* Rb2PtI2Cl4 (I4/mmm): r2SCAN+SOC valence-band spin splitting Δ_v 0.00 meV, spin-splitting coefficient α_VB 0.00 eV Å, magnitude of the conduction-band spin splitting 0.00 meV, conduction-band spin-splitting constant α 0.00 eV Å
* Tl2Y2TiS6 (C2/m): r2SCAN+SOC valence-band spin splitting Δ_v 0.00 meV, spin-splitting coefficient α_VB 0.00 eV Å, magnitude of the conduction-band spin splitting 0.00 meV, conduction-band spin-splitting constant α 0.00 eV Å
* In2HfBr5Cl (No. 107): r2SCAN+SOC valence-band spin splitting Δ_v 29 meV, spin-splitting coefficient α_VB 0.30 eV Å, conduction-band split-off energy 0.25 eV, magnitude of the conduction-band spin splitting 0.00 meV
* K3SrMg2Cl9 (No. 164): r2SCAN+SOC valence-band spin splitting Δ_v 0.00 meV, spin-splitting coefficient α_VB 0.00 eV Å, magnitude of the conduction-band spin splitting 0.00 meV, conduction-band spin-splitting constant α 0.00 eV Å